| compound | case | functional | remark | result |
|---|---|---|---|---|
| hydroxylated monoclinic HfO2(-111), with 2.3 terminal OH and 2.3 bridging OH per nm² | reaction Ru(tmm)(CO)3 → RuC7H6O3* (in which the surface's O-H bond parts; Ru(tmm)(CO)3 = tricarbonyl(trimethylenemethane)ruthenium), 1.31 nm² cell | ωB97M-V//r2SCAN+rVV10 | not checked against measurements | energy change of reaction from isolated reactants to adsorbed products -0.88 eV |
| clean W(110) surface | reaction AlCl3 → AlCl2* + Cl* at a full inhibitor layer of butanethiol (bound by BuSH → C4H9S* + ½ H2; 6.1 per nm²), 1.48 nm² supercell | optB88-vdW//r2SCAN+rVV10 | not checked against measurements; the inhibitors move aside, over an unknown barrier | energy change of reaction from isolated reactants to adsorbed products 0.61 eV |
| a-SiO2 (4.1 OH/nm²) | reaction O-H* + MoO2Cl2 → O-MoO2Cl* + HCl at a full inhibitor layer of phenylphosphonic acid (bound by PhPO3H2 + OH* → PC6H6O3* + H2O; 3.4 per nm²), 1.45 nm² supercell | ωB97M-V//r2SCAN+rVV10 | not checked against measurements; a surface atom is drawn up, over an unknown barrier; one patch of a glass that a learned potential made; the slab has a lower form | energy change of reaction from isolated reactants to adsorbed products 0.56 eV; reaction energy from the separated reactants to the separated products 0.41 eV |
| Si0.5Ge0.5(100)-(2×1) slab with one Cl adsorbed on each atom of the surface dimers | reaction PH2(tBu) → PH(tBu)* + H* (PH2(tBu) = (tert-butyl)phosphine), 1.22 nm² supercell | ωB97M-V//r2SCAN+rVV10 | not checked against measurements; one random arrangement of the alloy | energy change of reaction from isolated reactants to adsorbed products 0.14 eV |
| clean Ru(0001) surface | reaction MoOCl4 → MoCl4* + O*, 1.01 nm² supercell | rev-vdW-DF2//r2SCAN+rVV10 | not checked against measurements | ΔE_r for forming the adsorbed products from the non-interacting reactants, with the surface annealed -4.53 eV |
| TiN (100), bare | reaction GaMe3 → GaMe2* + Me* (GaMe3 = trimethylgallium) at a full inhibitor layer of butanethiol (bound by BuSH → C4H9S* + ½ H2; 5.6 per nm²), less one molecule per cell,, 1.78 nm² supercell | r2SCAN+rVV10 | not checked against measurements; the inhibitors move aside, over an unknown barrier; the reference layer relaxed to a lower form | energy change of reaction from isolated reactants to adsorbed products 0.56 eV |
| clean Cu(111) surface | reaction Co(iPr-amd)2 → C16H33CoN4* + H* (by C-H scission; Co(iPr-amd)2 = bis(N,N'-diisopropylacetamidinato)cobalt), 1.48 nm² supercell | r2SCAN+rVV10 | not checked against measurements | energy change of reaction from isolated reactants to adsorbed products -1.57 eV |
| wurtzite CoO(0001) with 5.7 bridging OH per nm² (a model of cobalt's native oxide) | reaction RuCpEt(CO)2 → Ru(C5H5)Et(CO)* + CO (RuCpEt(CO)2 = dicarbonyl(cyclopentadienyl)(ethyl)ruthenium), 1.40 nm² cell | optB88-vdW//r2SCAN+rVV10 | not checked against measurements; other bonds change too; this method nearly closes the oxide's gap | reaction energy from the separated reactants to the separated products 0.78 eV; E_des of the gaseous product 0.70 eV |
| amorphous MoO3 with 4.1 OH/nm² (model of the native oxide on Mo) | reaction C4H12NSi* + H2O → C4H13NOSi + H* at a full inhibitor layer of bis(dimethylamino)dimethylsilane (bound by SiMe2(NMe2)2 + H* → SiC4H12N* + C2H7N; 2.0 per nm²), 1.46 nm² supercell | r2SCAN+rVV10 | this method missed its lab check on layers' densities and losses; one patch of a glass that a learned potential made | reaction energy from the separated reactants to the separated products 0.89 eV |
| disordered RuO2 layer on Ru(0001), with 3.8 OH per nm² (a model of ruthenium's native oxide) | reaction RuCpEt(CO)2 → Ru(C5H5)(CO)2* + Et* (RuCpEt(CO)2 = dicarbonyl(cyclopentadienyl)(ethyl)ruthenium), 1.57 nm² cell | r2SCAN+rVV10 | not checked against measurements; one patch of a glass that a learned potential made | ΔE_r for forming the adsorbed products from the non-interacting reactants, with the surface annealed -0.61 eV |
| Cu2O(100) with 5.6 bridging OH per nm² (a model of copper's native oxide), carrying the product of O-H* + Ru(EtCp)(NC4H4) → O-Ru(EtCp)* + pyrrole | reaction Ru(EtCp)* + H2 → RuH* + EtCpH, 1.43 nm² supercell | optB88-vdW//r2SCAN+rVV10 | not checked against measurements; the precursor's own reaction is doubtful | energy change of reaction from isolated reactants to adsorbed products 0.31 eV; reaction energy from the separated reactants to the separated products 2.91 eV; E_des of the gaseous product 2.59 eV |
| Si(100)-(2×1) with two H per dimer, one on each dimer atom | reaction Si-H* + Mo(NtBu)2(NMe2)2 → Si-(Mo(NtBu)2(NMe2)2·H)* (Mo(NtBu)2(NMe2)2 = bis(tert-butylimido)bis(dimethylamido)molybdenum), 2.36 nm² supercell | r2SCAN+rVV10 | not checked against measurements | energy change of reaction from isolated reactants to adsorbed products -0.50 eV |
| a-Al2O3 (7.2 OH/nm²) | reaction [C6H6N]* + GaCl3 → Cl* + [C6H6N]GaCl2 at a full inhibitor layer of aniline (bound by aniline + OH* → C6H6N* + H2O; 4.5 per nm²), 1.11 nm² supercell | optB88-vdW//r2SCAN+rVV10 | not checked against measurements; one patch of a glass that a learned potential made; the slab has a lower form | reaction energy from the separated reactants to the separated products 0.34 eV |